First-principles data

When a-Co85B15 (at.%) is calculated with DFT-r2SCAN (remark: a learned potential made the glass), the material density is 8.528 g/cc, the average number of nearest neighbors per atom is 12.3, the bond length (mean) is 2.431 Å and the ΔE_form is 0.0629 eV per atom. When amorphous Sb34Ge16S50 is calculated with r²SCAN+rVV10 (remark: a learned potential made the glass), the material density is 4.121 g/cc, the Young's modulus E is 24.3 GPa, the average number of nearest neighbors per atom is 2.70, the bond length (mean) is 2.483 Å and the ΔE_form is -0.162 eV per atom. When non-crystalline (ZnO)0.788(Ga2O3)0.212 is calculated with r²SCAN+rVV10 (remark: a learned potential made the glass), the material density is 5.350 g/cc, the Young's modulus E is 94.0 GPa, the average coordination number of the cations is 4.21, the bond length (mean) is 1.944 Å and the ΔE_form is -1.72 eV per atom. We ran r²SCAN+rVV10 on non-crystalline HfO2–TiO2–ZrO2 (50 mol% HfO2, 30 mol% TiO2, 20 mol% ZrO2) (remark: a learned potential made the glass) and found that its material density is 7.021 g/cc, its Young's modulus E is 133 GPa, its average coordination number of the cations is 6.17, its bond length (mean) is 2.068 Å and its ΔE_form is -3.58 eV per atom. When amorphous Si50K30P20 oxide is calculated with r²SCAN+rVV10 (remark: a learned potential made the glass), the material density is 2.334 g/cc, the Young's modulus E is 36.5 GPa, the average coordination number of the cations is 4.92, the bond length (mean) is 2.137 Å and the ΔE_form is -2.72 eV per atom. We ran r²SCAN+rVV10 on amorphous P14Ge5Te45S36 (remark: a learned potential made the glass) and found that its material density is 4.190 g/cc, its Young's modulus E is 18.2 GPa, its average number of nearest neighbors per atom is 2.34, its bond length (mean) is 2.446 Å and its ΔE_form is -0.0150 eV per atom. We ran r²SCAN+rVV10 on non-crystalline Al2O3–Bi2O3–La2O3 (51 mol% Al2O3, 35 mol% Bi2O3, 14 mol% La2O3) (remark: a learned potential made the glass) and found that its material density is 5.981 g/cc, its Young's modulus E is 83.7 GPa, its average coordination number of the cations is 4.97, its bond length (mean) is 2.116 Å and its ΔE_form is -2.64 eV per atom. When non-crystalline Ge7Sb23Se20S50 (at.%) is calculated with r²SCAN+rVV10 (remark: a learned potential made the glass), the material density is 3.813 g/cc, the Young's modulus E is 17.4 GPa, the average number of nearest neighbors per atom is 2.42, the bond length (mean) is 2.414 Å and the ΔE_form is -0.143 eV per atom. We ran r²SCAN+rVV10 on non-crystalline (ZnO)0.722(GeO2)0.247(In2O3)0.031 (remark: a learned potential made the glass) and found that its material density is 5.369 g/cc, its Young's modulus E is 88.7 GPa, its average coordination number of the cations is 4.35, its bond length (mean) is 1.948 Å and its ΔE_form is -1.65 eV per atom. We ran r²SCAN+rVV10 on non-crystalline (ZnO)0.575(Ga2O3)0.149(GeO2)0.276 (remark: a learned potential made the glass) and found that its material density is 5.060 g/cc, its Young's modulus E is 86.2 GPa, its average coordination number of the cations is 4.34, its bond length (mean) is 1.909 Å and its ΔE_form is -1.74 eV per atom. When a-Cu71Al18Ti11 (at.%) is calculated with DFT-r2SCAN (remark: a learned potential made the glass), the material density is 7.168 g/cc, the bond length (mean) is 2.616 Å and the ΔE_form is -0.0793 eV per atom. We ran r²SCAN+rVV10 on non-crystalline (SiO2)0.667(B2O3)0.293(K2O)0.04 (remark: a learned potential made the glass) and found that its material density is 2.095 g/cc, its Young's modulus E is 36.3 GPa, its average coordination number of the cations is 3.81, its bond length (mean) is 1.696 Å and its ΔE_form is -2.76 eV per atom.